Q: What does r2SCAN+rVV10 give for orthorhombic F4OSi2Te [No. 63]?
A: The bulk elastic modulus is 18 GPa.

Q: What does DFT-r2SCAN give for tetragonal AgAl2AuCu2Ni [No. 129]?
A: The bulk elastic modulus is 145 GPa.

Task: estimate the DFT-r2SCAN result for orthorhombic AlNSZn [No. 29].
Answer: bulk elastic modulus 130 GPa

Q: What does r2SCAN+rVV10 give for Hg11MoTe4S8 [P1]?
A: The bulk elastic modulus is 40 GPa.

Q: What does DFT-r2SCAN give for monoclinic Ru2SnTm2 [No. 15]?
A: The bulk elastic modulus is 114 GPa.

Q: What does r2SCAN+rVV10 give for SnCl4 [P21/c]?
A: The bulk elastic modulus is 8 GPa.

Q: What does r2SCAN+U give for tetragonal La16Ni8O33 [No. 81]?
A: The bulk elastic modulus is 133 GPa.

Task: estimate the r2SCAN+rVV10 result for orthorhombic O3PtSr2 [No. 44].
Answer: bulk elastic modulus 115 GPa

Task: estimate the DFT-r2SCAN result for triclinic CsHf4N9Ta2 [No. 2].
Answer: bulk elastic modulus 80 GPa

Q: What does DFT-r2SCAN give for tetragonal Al2BiTi4 [No. 139]?
A: The bulk elastic modulus is 102 GPa.

Task: estimate the DFT-r2SCAN result for PbGd15O24 [P1].
Answer: bulk elastic modulus 138 GPa

Q: What does DFT-r2SCAN give for HfPd7 [Fm-3m]?
A: The bulk elastic modulus is 187 GPa.